Simulation summary

Formula  Space group  Case  Method  Remark  Electron affinity [eV]
monoclinic FeMo$_{2}$S$_{4}$  C2/c, No. 15  (20$\bar{1}$) face, terminated by a half-occupied layer of S, with a half-occupied layer of S, Fe, Fe, Mo, Mo, 2 S, a half-occupied layer of S, 2 S, 2 S, Mo, Mo, Fe, Fe, Mo, Mo, 2 S, 2 S and 2 S beneath, from the bulk band edges  r2SCAN meta-GGA  -  4.50
hexagonal Sr$_{5}$As$_{3}$H  P6$_{3}$/mcm, No. 193  (10$\bar{1}$0) face, As-terminated, with Sr beneath, from the bulk band edges  HSE06 hybrid DFT  -  2.78
monoclinic Zn$_{3}$Mn$_{3}$O$_{8}$  C2/m, No. 12  (11$\bar{1}$) face, Zn-terminated, with 2 O beneath, from the bulk band edges  HSE06 hybrid DFT  -  3.40
(100) AgSnO5P surface  C2/c, monoclinic  outermost layer O, subsurface O and AgSnOP, from the bulk band edges  HSE06 hybrid DFT  -  3.97
triclinic C$_{10}$H$_{8}$CoN$_{6}$O$_{4}$S$_{2}$  P$\bar{1}$, No. 2  (100) face, H-terminated, with CO (out of CH$_{2}$O) and H beneath, from the bulk band edges  HSE06 hybrid DFT  -  3.32
tetragonal AgIn$_{5}$Te$_{8}$  P$\bar{4}$2m, No. 111  (103) face, terminated by 2 Te, with In beneath, from the bulk band edges  r2SCAN+rVV10  -  4.69
monoclinic Ga$_{2}$Se$_{5}$  C2/m, No. 12  (10$\bar{1}$) face, terminated by a half-occupied layer of Se, with Se and Se beneath, from the bulk band edges  HSE06 hybrid DFT  -  3.88
Sr3NiScO6  C2/c  (11-1) surface, ending in 2 Sr over O, from the bulk band edges  r2SCAN+U  -  2.23
monoclinic CsNb(PO$_{4}$)$_{2}$  C2/m, No. 12  (11$\bar{2}$) face, terminated by 2 O, with O beneath, from the bulk band edges  r2SCAN meta-GGA  -  4.97
orthorhombic CdBeS$_{2}$  Pmc2$_{1}$, No. 26  (100) face, BeS-terminated, with CdS beneath, from the bulk band edges  r2SCAN meta-GGA  -  3.70
monoclinic Ba$_{3}$Zn$_{6}$Si$_{4}$TeO$_{20}$  C2/m, No. 12  (010) face, terminated by a half-occupied layer of O, with Si$_{2}$O$_{4}$ beneath, from the bulk band edges  r2SCAN meta-GGA  -  3.56
KErW2O8  C2/c  (001) surface, ending in O over O, O and O, from the bulk band edges  HSE06 hybrid DFT  4f levels left out  3.49
Ba3GdInS6  R-3c  (05-54) surface, ending in S over S and S, from the bulk band edges  HSE06 hybrid DFT  -  2.28
B2 CsCl  -  (321) face, CsCl-terminated, with CsCl beneath, from the bulk band edges  r2SCAN+rVV10  -  0.27
zircon-type YAsO$_{4}$  -  (100) face, O-terminated, with YAsO$_{2}$ beneath, from the bulk band edges  r2SCAN meta-GGA  -  3.32
orthorhombic NaNb$_{6}$O$_{15}$F  Amm2, No. 38  (010) face, Nb$_{2}$O$_{3}$-terminated, with O beneath, from the bulk band edges  HSE06 hybrid DFT  -  5.71